Simulation summary

alpha-Al2O3 (R-3c), Os on Al's site, charge -2, spin 1/2, about C1 symmetry, nucleus: Al with 6 O at 1.74 to 2.05 Å, 3.53 Å from the atom with the most spin by HSE06 (remark: this charge is never the stable one; the isotropic part lacks core polarization) → principal ²⁷Al hyperfine value (smallest in size) 5.21 MHz, principal ²⁷Al hyperfine value (middle in size) 5.94 MHz, principal ²⁷Al hyperfine value (largest in size) 8.08 MHz
aluminum nitride, C-for-N substitution paired with a Ge-for-Al substitution, charge +1, spin 1/2, about Cs symmetry, nucleus: Al with 3 N at 1.86 to 1.88 Å and 1 C at 2.10 Å, 2.1 Å from the atom with the most spin by HSE06 (remark: the isotropic part lacks core polarization) → principal ²⁷Al hyperfine value (smallest in size) -1.92 MHz, principal ²⁷Al hyperfine value (middle in size) -2.38 MHz, principal ²⁷Al hyperfine value (largest in size) 45.3 MHz